Calculated properties

formula	symmetry	theory	result
MgHf$_3$Zn$_4$	Pmmm	DFT (r2SCAN)	free-carrier plasma energy without interband screening 3.09 eV; unscreened plasma energy (minimum over polarisation directions) 2.78 eV; energy of the lowest plasmon mode 15.20 eV; solar energy absorption of an opaque layer 43 %; luminous transmittance of a 10 nm thick film 20 %; width of the hyperbolic frequency range 0.00 eV
CsCl-type ScCo	-	DFT (r2SCAN)	free-carrier plasma energy without interband screening 3.50 eV; energy of the lowest plasmon mode 13.72 eV; solar energy absorption of an opaque layer 48 %; luminous transmittance of a 10 nm thick film 24 %; average interband ε₂ between 800 and 2500 nm 23
Rh$_6$GaAl$_5$	Cmmm	DFT (r2SCAN)	free-carrier plasma energy without interband screening 4.91 eV; unscreened plasma energy (minimum over polarisation directions) 4.79 eV; energy of the lowest plasmon mode 19.80 eV; solar energy absorption of an opaque layer 48 %; luminous transmittance of a 10 nm thick film 33 %; width of the hyperbolic frequency range 0.00 eV
Ca2Rh3As	R-3m	DFT (r2SCAN)	free-carrier plasma energy without interband screening 3.93 eV; unscreened plasma energy (minimum over polarisation directions) 3.63 eV; energy of the lowest plasmon mode 10.46 eV; −ε$_1$/ε$_2$ at 633 nm 0.43; solar energy absorption of an opaque layer 39 %; luminous transmittance of a 10 nm thick film 28 %
Mg$_5$In$_2$	Ibam	DFT (r2SCAN)	free-carrier plasma energy without interband screening 5.26 eV; unscreened plasma energy (minimum over polarisation directions) 5.04 eV; energy of the lowest plasmon mode 11.49 eV; −ε$_1$/ε$_2$ at 633 nm 0.93; solar energy absorption of an opaque layer 25 %; luminous transmittance of a 10 nm thick film 12 %
Ti$_4$Mn$_3$Ru	Pmmm	DFT (r2SCAN)	free-carrier plasma energy without interband screening 4.35 eV; unscreened plasma energy (minimum over polarisation directions) 3.50 eV; energy of the lowest plasmon mode 10.04 eV; solar energy absorption of an opaque layer 43 %; luminous transmittance of a 10 nm thick film 22 %; width of the hyperbolic frequency range 0.00 eV
Sr$_2$Pt$_3$CuGe$_4$	P$\bar{4}$m2	DFT (r2SCAN)	free-carrier plasma energy without interband screening 4.72 eV; unscreened plasma energy (minimum over polarisation directions) 3.36 eV; energy of the lowest plasmon mode 13.19 eV; −ε$_1$/ε$_2$ at 633 nm 0.69; solar energy absorption of an opaque layer 36 %; luminous transmittance of a 10 nm thick film 38 %
Pd$_5$AuAl$_3$	P6$_3$/mcm	DFT (r2SCAN)	free-carrier plasma energy without interband screening 5.51 eV; unscreened plasma energy (minimum over polarisation directions) 4.95 eV; energy of the lowest plasmon mode 16.27 eV; −ε$_1$/ε$_2$ at 633 nm 0.90; solar energy absorption of an opaque layer 32 %; luminous transmittance of a 10 nm thick film 40 %
Mo$_3$PdN	Pm$\bar{3}$m	DFT (r2SCAN)	free-carrier plasma energy without interband screening 5.73 eV; energy of the lowest plasmon mode 11.79 eV; −ε$_1$/ε$_2$ at 633 nm 0.03; solar energy absorption of an opaque layer 33 %; luminous transmittance of a 10 nm thick film 15 %; average interband ε₂ between 800 and 2500 nm 49
SrZnAl	C2/m	DFT (r2SCAN)	free-carrier plasma energy without interband screening 3.91 eV; unscreened plasma energy (minimum over polarisation directions) 3.10 eV; energy of the lowest plasmon mode 11.53 eV; −ε$_1$/ε$_2$ at 633 nm 0.04; solar energy absorption of an opaque layer 41 %; luminous transmittance of a 10 nm thick film 22 %
NiAs-type scandium monotelluride	P6$_3$/mmc	r2SCAN+rVV10	free-carrier plasma energy without interband screening 3.19 eV; unscreened plasma energy (minimum over polarisation directions) 2.76 eV; energy of the lowest plasmon mode 7.66 eV; solar energy absorption of an opaque layer 58 %; luminous transmittance of a 10 nm thick film 63 %; width of the hyperbolic frequency range 0.00 eV
ScHf$_2$Zn$_3$	P4/mmm	DFT (r2SCAN)	free-carrier plasma energy without interband screening 3.22 eV; unscreened plasma energy (minimum over polarisation directions) 2.72 eV; energy of the lowest plasmon mode 14.69 eV; solar energy absorption of an opaque layer 46 %; luminous transmittance of a 10 nm thick film 20 %; width of the hyperbolic frequency range 0.00 eV
La$_2$Zn$_3$Ga	Fmmm	DFT (r2SCAN)	free-carrier plasma energy without interband screening 2.62 eV; unscreened plasma energy (minimum over polarisation directions) 2.37 eV; energy of the lowest plasmon mode 12.32 eV; −ε$_1$/ε$_2$ at 633 nm 0.18; solar energy absorption of an opaque layer 43 %; luminous transmittance of a 10 nm thick film 29 %
Sc3Zn2Al2	C2/m	DFT (r2SCAN)	free-carrier plasma energy without interband screening 2.84 eV; unscreened plasma energy (minimum over polarisation directions) 2.67 eV; energy of the lowest plasmon mode 13.99 eV; solar energy absorption of an opaque layer 44 %; luminous transmittance of a 10 nm thick film 23 %; width of the hyperbolic frequency range 0.00 eV
Nb$_5$Mo$_4$Ru	P4/mmm	DFT (r2SCAN)	free-carrier plasma energy without interband screening 5.91 eV; unscreened plasma energy (minimum over polarisation directions) 4.80 eV; energy of the lowest plasmon mode 11.11 eV; −ε$_1$/ε$_2$ at 633 nm 0.25; solar energy absorption of an opaque layer 33 %; luminous transmittance of a 10 nm thick film 17 %
Ca$_2$Ir$_4$ZnAs$_3$	P$\bar{4}$m2	DFT (r2SCAN)	free-carrier plasma energy without interband screening 3.38 eV; unscreened plasma energy (minimum over polarisation directions) 2.87 eV; energy of the lowest plasmon mode 18.74 eV; solar energy absorption of an opaque layer 45 %; luminous transmittance of a 10 nm thick film 26 %; width of the hyperbolic frequency range 0.00 eV
Ta$_6$W$_5$Ga	Immm	DFT (r2SCAN)	free-carrier plasma energy without interband screening 4.42 eV; unscreened plasma energy (minimum over polarisation directions) 4.17 eV; energy of the lowest plasmon mode 23.10 eV; −ε$_1$/ε$_2$ at 633 nm 0.01; solar energy absorption of an opaque layer 40 %; luminous transmittance of a 10 nm thick film 19 %
Nb$_3$Mo$_{13}$	Pm$\bar{3}$m	DFT (r2SCAN)	free-carrier plasma energy without interband screening 6.89 eV; energy of the lowest plasmon mode 11.16 eV; −ε$_1$/ε$_2$ at 633 nm 0.04; solar energy absorption of an opaque layer 33 %; luminous transmittance of a 10 nm thick film 14 %; average interband ε₂ between 800 and 2500 nm 35
Y$_2$PdGa$_7$	P4mm	DFT (r2SCAN)	free-carrier plasma energy without interband screening 3.40 eV; unscreened plasma energy (minimum over polarisation directions) 2.08 eV; energy of the lowest plasmon mode 14.01 eV; −ε$_1$/ε$_2$ at 633 nm 0.16; solar energy absorption of an opaque layer 35 %; luminous transmittance of a 10 nm thick film 15 %
Hf$_6$RuTe$_2$	P$\bar{6}$2m	DFT (r2SCAN)	free-carrier plasma energy without interband screening 3.64 eV; unscreened plasma energy (minimum over polarisation directions) 1.96 eV; energy of the lowest plasmon mode 18.96 eV; solar energy absorption of an opaque layer 43 %; luminous transmittance of a 10 nm thick film 21 %; width of the hyperbolic frequency range 0.00 eV
Ni$_2$IrPt	R$\bar{3}$m	DFT (r2SCAN)	free-carrier plasma energy without interband screening 6.05 eV; unscreened plasma energy (minimum over polarisation directions) 4.16 eV; −ε$_1$/ε$_2$ at 633 nm 0.81; solar energy absorption of an opaque layer 23 %; luminous transmittance of a 10 nm thick film 17 %; width of the hyperbolic frequency range 0.00 eV
Ba$_2$RhZn$_3$Ge$_4$	P$\bar{4}$m2	DFT (r2SCAN)	free-carrier plasma energy without interband screening 4.52 eV; unscreened plasma energy (minimum over polarisation directions) 2.46 eV; energy of the lowest plasmon mode 12.08 eV; −ε$_1$/ε$_2$ at 633 nm 0.13; solar energy absorption of an opaque layer 40 %; luminous transmittance of a 10 nm thick film 29 %
Cu$_4$GaP$_{10}$	R3m	DFT (r2SCAN)	free-carrier plasma energy without interband screening 2.31 eV; unscreened plasma energy (minimum over polarisation directions) 2.08 eV; solar energy absorption of an opaque layer 63 %; luminous transmittance of a 10 nm thick film 35 %; width of the hyperbolic frequency range 0.00 eV; average interband ε₂ between 800 and 2500 nm 4.4
Sr$_2$FeO$_3$S	P4/nmm	DFT (r2SCAN)	free-carrier plasma energy without interband screening 2.25 eV; unscreened plasma energy (minimum over polarisation directions) 0.47 eV; energy of the lowest plasmon mode 11.88 eV; solar energy absorption of an opaque layer 72 %; luminous transmittance of a 10 nm thick film 59 %; width of the hyperbolic frequency range 0.14 eV